[ωB97X-D3(BJ)] the gas-phase ligand exchange AlH(CH3)2 + SiF4 → AlH(CH3)F + SiF3CH3: d(Al–F) of the new bond in the first product = 1.66 Å, Al–F Mayer bond order in the first product (new bond) = 1.06, Al Hirshfeld charge (first product) = 0.63 e, Si-C distance (new bond, second product) = 1.83 Å, Mayer bond order of the new Si-C bond in the second product = 1.18, Hirshfeld charge on Si in the second product = 0.59 e
[ωB97X-D3(BJ)] the product complex of the gas-phase ligand exchange InF3 + Al(N(CH3)2)3 → In(N(CH3)2)F2 + Al(N(CH3)2)2F, singlet: Al–F distance (bond formed in the reaction) = 1.68 Å, Al–F Mayer BO (bond made in the reaction) = 1.11
[ωB97X-D3(BJ)] reaction of AlH2F with H2 to form AlH3 and HF in the gas phase: internuclear separation of the reacting Al–F bond in the first reactant = 1.66 Å, Mayer bond order (MBO) of the reactive Al–F bond in the first reactant = 1.08, Hirshfeld charge of Al in the first reactant = 0.61 e, r_H–H (reacting bond, reactant 2) = 0.76 Å, MBO(H–H) for the reacting bond in the second reactant = 1.00